First-principles data

Li2PdGa (space group F-43m), cell and coordinates from the r²SCAN meta-GGA / r2SCAN / product ρλ of resistivity and mean free path (constant mean free path): 8.26 ×10⁻¹⁶ Ω m²
SiI3OC(CH3)(CHC(CH3)(O)) adsorbate on the Co/Si-terminated (110) surface of CoSi2 / rev-vdW-DF2 (remark: a lower, chelated state may have been missed) / O-Si bond length within the adsorbate: 1.62 Å / longest Si-I bond length within the adsorbate: 2.53 Å
β-Si3N4(0001) with 6.0 NH2 and 6.0 NH per nm², etch step (*N)2SiF2 + HF(g) + iPrOH(g) → (*N)SiF3 + *NH + CH3(CH(CH3)(OH))(g) (HF breaking the Si-N back bond, with iPrOH as the proton's relay; once the site has reacted with 1 HF; the site also has a dative bond to *NH2), 1.50 nm² cell / rev-vdW-DF2//r2SCAN+rVV10 (remark: not checked against measurements; a better way to the gas may need less) / desorption energy of the gaseous product: 0.52 eV
reaction Mo((CH3)3CN)2Cl2(g) + 1/5 H2O(g) → Mo(s) + 2 CH3C(CH3)NH(g) + 3/5 CH3CCH(g) + 1/5 CO(g) + 2 HCl(g) / rev-vdW-DF2 (remark: this method missed its lab check, putting depositions too far uphill) / electronic reaction energy: 4.37 eV / reaction free energy with each gas at 1 bar (200 °C): 1.28 eV / reaction free energy with each gas at 1 bar (300 °C): 0.71 eV / reaction free energy with each gas at 1 bar (400 °C): 0.14 eV
Hf(OtBu)4 adsorbed on hydroxylated monoclinic ZrO2(-111), with 4.5 bridging OH per nm², undissociated, 0.56 molecules/nm² / HSE06-D3//r2SCAN+rVV10 (remark: not checked against measurements; a bond of the surface opens) / adsorption energy (negative if bound): -3.09 eV
F⁻-induced Ge-Ge bond breaking in GeH(GeH3)2-GeH3 (a germanium cluster model) in water, 3 extra explicit H2O, [etchant] = 1 M, direct route, no adduct / r2SCAN-D4/SMD//B3LYP-D4 (remark: this method missed its lab check) / Gibbs energy of the reactant complex relative to the separated reactants (25 °C): 34.2 kJ/mol / Gibbs energy of the first transition state relative to the separated reactants (Ge-F forms and Ge-Ge breaks, 25 °C): 145.7 kJ/mol / Gibbs energy of the intermediate relative to the separated reactants (with the bond broken and a new group on the center, 25 °C): 138.2 kJ/mol / Gibbs energy of the second transition state relative to the separated reactants (Ge-O forms and H transfer, 25 °C): 149.6 kJ/mol / Gibbs energy of the product complex relative to the separated reactants (25 °C): 78.2 kJ/mol
NiSi2 (space group Fm-3m), free-standing 0.61 nm diameter [100] nanowire, 12 atoms per repeat, as Ni4Si8, 300 K, current along the wire / PBEsol on rescaled r2SCAN geometries (remark: not checked against measurements; partly reconstructed from the ideal cut; run without spin, though it may be magnetic) / ballistic conductance: 2.60 G₀ / ballistic conductance per cross-sectional area: 0.694 ×10¹⁵ S/m² / ratio to the bulk's ballistic conductance per area: 1.26 / ratio to the bulk's conductivity (at the same constant relaxation time): 0.570
gas-phase ligand exchange Si(CH3)3(N(CH3)2) + SiH3N(CH3)2 → Si(CH3)2(N(CH3)2)2 + SiH3CH3 / r2SCAN-D4//ωB97X-D3(BJ) (remark: not checked against measurements) / activation enthalpy at 298 K (from separated reactants, singlet path): 205.2 kJ/mol